Simulation summary

- GaAl2P2Sb [I-4m2]: DD-RSH-CAM calculated band gap 1.65 eV
- NiAg5 [Cmmm]: EAM (force field) lowest optical phonon at the zone centre (negative if imaginary) 97.10 cm⁻¹
- ordered YNi2SiAs0.5P0.5 [Amm2]: DFT (PBEsol) bulk modulus 150 GPa
- CaZnOS [P63mc], -1.5% uniaxial strain along [11-20]: DFT (PBEsol) calculated smallest direct gap 2.715 eV [expt.: unstrained CaZnOS (hexagonal, P63mc): band gap 3.7 eV]